Simulation summary

ZrMnFe (space group Imma, #74) by r2SCAN -> intraband plasma frequency 3.27 eV, rms Fermi velocity ⟨v_F²⟩^(1/2) 2.85 ×10⁵ m/s, ρ·λ 14.8 ×10⁻¹⁶ Ω m², minimum plasma frequency 3.13 eV, ωp,max 3.34 eV, ρ0λ along the best axis 14.0 ×10⁻¹⁶ Ω m²
Sr2NiIrGa4 (space group Amm2, #38) by r2SCAN -> spectral width of the indefinite-permittivity range 0.00 eV, ⟨ε2^inter⟩ (800–2500 nm) 37